Computed values

[r²SCAN+U] monoclinic CrMnLaCaO6 (Pc): electron DOS effective mass = 2.1 m0, conduction-band effective DOS at 300 K = 7.4e+19 cm⁻³, separation between the lowest conduction band and the next one of the same spin = 0.00 eV, opposite-spin CB edge relative to the overall CB minimum = 0.69 eV, effective hole mass = 4.4 m0, DOS effective mass m*_DOS (holes) = 5.8 m0
[r2SCAN meta-GGA] monoclinic ScMn2Tl3Se6 (C2/m): D(EF) with spin-orbit interaction = 0.38 per eV per atom
[HSE06 hybrid DFT] orthorhombic RhMnAs2 (Pmc21): calculated band gap = 0.0 eV
[r2SCAN meta-GGA] HfMoAl6 (P4/mmm): volume = 16 Å^3/atom